Calculated properties

HSE06 on r2SCAN geometries gives an O atom (neighbours Ga at 1.92 Å (which has 4 O), In at 2.04 Å (5 O), In at 2.08 Å (4 O); 2.49 Å from the defect) at an O vacancy holding one H (charge -1; as H on metal; the missing O was bonded to 1 In, 1 Ga and 2 Zn; nearest metals Zn at 1.7 Å, Ga at 2.0 Å, Zn at 2.3 Å, In at 2.5 Å and Zn at 3.2 Å) in InGaZnO4 (amorphous, low density, 4.75 g/cm³) (remark: such values missed their lab check; a learned potential made the glass; it may ionize in a larger cell; metals trap two of the electrons, and in HSE06 such forms are almost never as stable as charge +1) a ¹⁷O C_Q of 5.62 MHz and an EFG asymmetry parameter η of 0.22.
LAK on r2SCAN geometries predicts that an O atom (bonded to 1 In, 2 Ga and 1 Zn at 1.91 to 2.31 Å) in amorphous In-Ga-Zn-O (In:Ga:Zn = 4:2:3) (quenched, defect-free, sample ID 3) (remark: such values missed their lab check; a learned potential made the glass; the sign means little, as η is near 1) has a ¹⁷O C_Q of 2.01 MHz.
LAK on r2SCAN geometries gives an O atom (bonded to 2 In and 2 Zn; 2.63 Å from the defect) at an O vacancy holding two H (charge 0; as two H on metals; the missing O was bonded to 2 In, 1 Ga and 1 Zn; nearest metals Ga at 2.0 Å, In at 2.4 Å, Zn at 2.4 Å, In at 2.5 Å and In at 3.2 Å) in amorphous In-Ga-Zn-O (In:Ga:Zn = 4:1:1) (remark: such values missed their lab check; a learned potential made the glass) a ¹⁷O C_Q of 2.87 MHz.
LAK on r2SCAN geometries predicts that an O atom (of a hydroxyl; neighbours Zn at 2.05 Å (which has 4 O), In at 2.39 Å (4 O), In at 2.64 Å (6 O); H at 0.977 Å; 0.98 Å from the defect) at interstitial H (charge -1; as a hydroxyl; nearest metals Zn at 2.3 Å, Zn at 2.5 Å, In at 2.6 Å, In at 2.6 Å and In at 2.9 Å) in amorphous In-Ga-Zn-O (In:Ga:Zn = 3:1:2) (remark: such values missed their lab check; a learned potential made the glass; it may ionize in a larger cell; metals trap two of the electrons, and in HSE06 such forms are almost never as stable as charge +1) has a ¹⁷O C_Q of -5.99 MHz and an EFG asymmetry parameter η of 0.63.
r²SCAN gives an O atom (bonded to 3 Ga at 1.82 to 1.87 Å) in amorphous In-Ga-Zn-O (In:Ga:Zn = 1:1:4) (quenched, defect-free, sample ID 2) (remark: such values missed their lab check; a learned potential made the glass) a ¹⁷O C_Q of 5.40 MHz and an EFG asymmetry parameter η of 0.31.
HSE06 on r2SCAN geometries predicts that an O atom (bonded to 2 In and 2 Zn at 2.02 to 2.13 Å) in amorphous In-Ga-Zn-O (In:Ga:Zn = 5:1:3) (quenched, defect-free, sample ID 3) (remark: such values missed their lab check; a learned potential made the glass) has a ¹⁷O C_Q of -2.74 MHz.
HSE06 on r2SCAN geometries predicts that an O atom (bonded to 2 In, 1 Ga and 1 Zn; 3.96 Å from the defect) at interstitial H (charge +1; as a hydroxyl; nearest metals Zn at 2.3 Å, Zn at 2.5 Å, Ga at 2.5 Å, In at 2.9 Å and Ga at 3.0 Å) in amorphous In-Ga-Zn-O (In:Ga:Zn = 1:1:2) (remark: such values missed their lab check; a learned potential made the glass) has a ¹⁷O C_Q of 4.33 MHz.